DFT results

With HISS, we obtain for a Ge vacancy near the interface of GeO2 on Ge(001) (7.9 Å into the Ge from interface 1, at a site bonded to 4 Ge, Fermi level at the VBM of Ge, against Ge) (remark: one site in one model; not converged with the cell's size; not checked against measurements) a formation energy for a defect charge of +1 of 3.89 eV, a formation energy for a defect charge of -1 of 3.99 eV, a formation energy for a defect charge of -2 of 4.46 eV and a formation energy for a defect charge of -3 of 5.32 eV. With rev-vdW-DF2, we obtain for SiH3 adsorbed on Si-terminated IrSi(011) (b < a < c) precovered with 15.3 Si nm⁻² (lateral cell area: 1.57 nm²) (remark: this method missed its lab check on clean surfaces; the layer is metastable) a ΔE_form (ref. SiH4(g) and H2(g)) of -0.93 eV. Calculations on interstitial hydrogen in amorphous indium hafnium zinc oxide (In:Hf:Zn = 3:1:2) (average over sites, Fermi energy at the conduction band bottom, with respect to ½H2) with HSE06 (relaxed in HSE06) (remark: a learned potential made the glass; not checked against measurements) yield an energy of formation for charge state +1 of -0.45 eV and a formation energy E_form at net charge -1, using only hydride-type structures at net charge -1 of 0.66 eV. Calculations on the SiH2CH3 adsorbate on the CoSi(100) slab with mixed Co–Si termination and a pre-existing adlayer of 3.4 CH2CHCH2 units per nm² (lateral cell area: 1.17 nm²) with rev-vdW-DF2 (remark: this method missed its lab check on clean surfaces; the layer rearranges into a higher form than its reference, and a lower one may exist) yield an energy of formation from CH4(g), SiH4(g) and H2(g) of -0.28 eV and an E_ads − E_ads(clean surface), positive if weaker of 0.74 eV. Calculations on SiH3SiH2 adsorbed on Rh(211) precovered with 1.7 hfac per nm² (1.78 nm² cell, hfac: hexafluoroacetylacetonate) with optB88-vdW//rev-vdW-DF2 (remark: the same calculation in rev-vdW-DF2 missed its lab check on clean surfaces; the layer rearranges into a higher form than its reference, and a lower one may exist; an adsorbate has partly split; an adsorbed state may be short-lived; the layer has a lower arrangement that the search missed; the search may have missed a lower arrangement of the layer) yield a ΔE_form (ref. SiH4(g) and H2(g)) of -2.54 eV. With rev-vdW-DF2, we obtain for CHCHCCHCH2CHC/Pt(111) (remark: this method missed its lab check) a ΔE_form (ref. CH4(g) and H2(g)) of 6.26 eV. With r2SCAN+rVV10//rev-vdW-DF2, we obtain for HCOO/Ru(0001) (methylcyclopentadienyl precoverage 1.9 nm⁻²) (lateral cell area: 1.59 nm²) (remark: the same calculation in rev-vdW-DF2 missed its lab check on clean surfaces) an energy of formation from H2O(g), CH4(g) and H2(g) of 0.47 eV. Calculations on CH2CHCCCHCHC/Ir(100) with rev-vdW-DF2 (remark: this method missed its lab check) yield a ΔE_form (ref. CH4(g) and H2(g)) of 5.42 eV.